DFT-HSE06 predicts that chlorine-site iodine (I_Cl) (site 1 of 2) in Na2CdSnCl6 in R3, No. 146 (1-in-24 replacement) has a substitution energy of 0.91 eV.
optPBE-vdW gives aluminum-site chromium (Cr_Al) in AlB2 in P6/mmm, No. 191 (12.5% Cr-doped) a N(E) within ~0.4 eV of E_F of 0.196 states/eV per atom and a spin polarization near the Fermi level of -5.72 %.
DFT-r2SCAN predicts that Ta3W4Cr in P4/mmm, No. 123 has a N(E) within ~0.2 eV of E_F of 0.486 states/eV per atom.
DFT-PBEsol predicts that the (001) surface plane of SrBiBS4 in C2/m, No. 12 (thickness t = 14.6 Å) has a γ_surf of 0.13 J m-2.